Computed values

Calculations on Cd24Be5GeSe30 (space group C2) with HSEsol yield a theoretical band gap with spin-orbit coupling of 0.99 eV, a density of 5.59 g/cm³ and an energy above competing phases of 37 meV/atom.
With r²SCAN, we obtain for CaGdAl4 (space group F-43m) a volume of 21 Å³/atom.
With r²SCAN, we obtain for the (01-12) surface of Ba2ZnTeO6 (space group R-3m) an ionization energy of 4.7 eV.
With r2SCAN+U, we obtain for Li24Mn3GeCl32 (space group I4/mmm) (remark: the magnetic order is undecided) a net magnetic moment of 0.1 μB/atom.
With r²SCAN, we obtain for CoHf2N2 (space group I4/mmm) a bulk modulus of 257 GPa.
Calculations on Ti3AsN (space group Cmcm) with r²SCAN yield a net magnetic moment of 0.0 μB/atom.
With r²SCAN, we obtain for TiSn7O16 (space group Immm) a formation energy of -2.0 eV/atom.
Calculations on Sc2TiN3 (space group C2/m) with r²SCAN yield a mean surface energy of the equilibrium shape of 1.39 J/m², a flatness of the equilibrium shape of 1, an elongation of the equilibrium shape of 1, a sphericity of the equilibrium shape of 0.81 and a formation energy of a 5 nm particle of -1.964 eV per atom.
Calculations on LaB12 (space group Fm-3m) with r²SCAN yield an energy above competing phases of 149 meV/atom and a states at Fermi level of 0.08 per eV per atom.
With HSE06, we obtain for Sr5Bi2O2 (space group Ima2) a formation energy of -1.8 eV/atom.
Calculations on Ag(TeO3)Cl (space group P-1) with r2SCAN+rVV10 yield a volume of 18 Å³/atom.
Calculations on the (0001) surface of ZrFe6Sn6 (space group P6/mmm) with r²SCAN (remark: on (0001), C next to Fe, O to Fe and Sn) yield an energy of CO2's fragments side by side in r2SCAN of -0.01 eV.